compound	space group	method	valence-band-edge spin splitting calculated with r²SCAN [meV]	r2SCAN spin splitting at the conduction band minimum [meV]	valley splitting Δv of the valence band edge at the r²SCAN level [meV]
TlNbWO6	Ima2	r²SCAN with spin-orbit coupling	9	102	9